First-principles data

We ran r2SCAN+U on Mn3OF5 (space group No. 12) and found that its formation energy per atom is -2.75 eV/atom. We ran DFT-r2SCAN on RbTl2Zn2F7 (space group No. 139) and found that its formation energy per atom is -2.47 eV/atom. We ran DFT-r2SCAN on Ti4Co3Ir (space group No. 166) and found that its formation energy per atom is -0.58 eV/atom. When CaRh2GaGe (space group No. 129) is calculated with DFT-r2SCAN, the formation energy per atom is -0.82 eV/atom. We ran r2SCAN+rVV10 on C14H12N4O5 (space group No. 2) and found that its formation energy per atom is -0.08 eV/atom. We ran DFT-r2SCAN on Sr6AlSi2 (space group No. 12) and found that its formation energy per atom is -0.30 eV/atom. When Ca3Pd8Ga (space group R3m) is calculated with DFT-r2SCAN, the formation energy per atom is -0.60 eV/atom. We ran DFT-r2SCAN on Ca2UH8 (space group No. 71) and found that its formation energy per atom is -0.55 eV/atom. When Ti3NiGa2C (space group No. 227) is calculated with DFT-r2SCAN, the formation energy per atom is -0.76 eV/atom. We ran DFT-r2SCAN on Sr2MgRh2 (space group No. 71) and found that its formation energy per atom is -0.31 eV/atom. When C6H13Cl2NO5 (space group No. 4) is calculated with r2SCAN+rVV10, the formation energy per atom is -0.56 eV/atom. We ran DFT-r2SCAN on Ca2Ni3AlP4 (space group No. 115) and found that its formation energy per atom is -0.85 eV/atom. When TaVIrPt (space group No. 47) is calculated with DFT-r2SCAN, the formation energy per atom is -0.67 eV/atom. When Ag2Al (space group No. 11) is calculated with DFT-r2SCAN, the formation energy per atom is -0.05 eV/atom. We ran r2SCAN+rVV10 on CsRb2Ag2Cl7 (space group No. 139) and found that its formation energy per atom is -1.53 eV/atom. When GdYbCd2 (space group No. 225) is calculated with DFT-r2SCAN, the formation energy per atom is -0.38 eV/atom.